DFT results

Crystal & Case & Theory & Remark & Result \\
\hline
a-SiO₂ with an OH site density of 4.1 sites/nm² & reaction O-H* + AlMe3 → O-AlMe2* + CH4 (AlMe3 = trimethylaluminium) at a full inhibitor layer of bis(dimethylamino)dimethylsilane (bound by SiMe2(NMe2)2 + H* → SiC4H12N* + C2H7N; 2.1 per nm²), less one molecule per cell,, surface cell area 1.45 nm² & HSE06-D3(BJ)//r2SCAN+rVV10 & not checked against measurements; one patch of a glass that a learned potential made; the reference layer relaxed to a lower form; the slab has a lower form & transition-state energy relative to the separated reactants -0.42 eV; ETS − EIS, with the adsorbed state as initial state (IS) 0.74 eV; shift of the transition-state energy by the inhibitor, inhibited less uninhibited surface, each at its best site 0.46 eV; reaction energy with the products still adsorbed, referenced to the separated reactants -2.09 eV; ΔE, separated reactants → separated products -1.91 eV \\
amorphous Si3N4 with 4.3 NH2 and 4.3 NH per nm² & reaction N-H* + Ru(tmm)(CO)3 → N-Ru(CO)3(tmm·H)* (Ru(tmm)(CO)3 = tricarbonyl(trimethylenemethane)ruthenium) at a full inhibitor layer of 1,2,4-triazole (bound by triazole + NH2* → C2H2N3* + NH3; 3.4 per nm²), less one molecule per cell,, 1.16 nm² cell & HSE06-D3(BJ)//r2SCAN+rVV10 & not checked against measurements; its edge-sharing tetrahedra may be unusually reactive; one patch of a glass that a learned potential made; the slab has a lower form & transition-state energy relative to the separated reactants 1.15 eV; ETS − EIS, with the adsorbed state as initial state (IS) 1.95 eV; shift of the transition-state energy by the inhibitor, inhibited less uninhibited surface, each at its best site 0.80 eV; reaction energy with the products still adsorbed, referenced to the separated reactants 0.35 eV \\